Computed values

With r2SCAN ΔSCF on r2SCAN+rVV10 geometries, we obtain for a surface Hf atom (bonded to 6 O, and to O of the adsorbate; 0.8 Å below the adsorbate-free surface's top heavy atom; one of 2 alike) beside reacted hexafluoroacetylacetone (enol) (split into C5HF6O2 (on Hf) and H (on O)) on bare monoclinic HfO2(-111) (coverage 0.76 per nm²) (remark: its lab check passed, but had no case like this; other products may be lower; less sure for a transition metal in a compound) a core-level Hf 4f7/2 binding-energy shift (relative to the substrate's own line) of -0.15 eV, an initial-state part of the Hf 4f7/2 shift (relative to the substrate's own line) of -0.28 eV and a final-state (screening) part of the Hf 4f7/2 shift (relative to the substrate's own line) of 0.13 eV. Calculations on a Hf atom (in C13H17HfO; bonded to O and 10 C, and to O of the surface) of the adsorbed product of the step O-H* + Hf(MeCp)2Me(OMe) → O-Hf(MeCp)2(OMe)* + CH4 on α-cristobalite SiO2(101) slab with single (Q3) silanols at a coverage of 4.9 nm⁻² (coverage 0.61 per nm²) with r2SCAN ΔSCF on r2SCAN+rVV10 geometries (remark: not checked against measurements; the product may have lower forms; less sure for a transition metal in a compound) yield a core-level Hf 4f7/2 binding-energy shift (relative to Hf bonded to O and 11 C in gaseous Hf(MeCp)2Me(OMe)) of 1.04 eV, an initial-state part of the Hf 4f7/2 shift (relative to Hf bonded to O and 11 C in gaseous Hf(MeCp)2Me(OMe)) of 1.57 eV and a final-state (screening) part of the Hf 4f7/2 shift (relative to Hf bonded to O and 11 C in gaseous Hf(MeCp)2Me(OMe)) of -0.53 eV.